Mg3Y2Sc [P4/mmm] | OFR2 (remark: doubtful: it includes the strain energy of another functional's geometry) | formation enthalpy -0.09 eV/atom
La4RuCu2Au [Pmm2] | LDA (remark: doubtful: it includes the strain energy of another functional's geometry) | formation enthalpy -0.27 eV/atom
WHg2TlF6 [Immm] | r2SCAN | formation enthalpy -2.00 eV/atom
LaPd2Ga2 [P4/nmm] | r2SCAN | formation enthalpy -0.88 eV/atom
Cs2AgNbS4 [Fddd] | r2SCAN | formation enthalpy -1.26 eV/atom
YScSb2 [P-3m1] | r2SCAN | formation enthalpy -1.23 eV/atom
Mo2CoRh3Cu2 [C222] | SevenNet-l3i5 (machine-learned potential) | formation enthalpy -0.08 eV/atom
CaThI6 [C2/m] | r2SCAN (remark: doubtful: it includes the strain energy of another functional's geometry) | formation enthalpy -1.74 eV/atom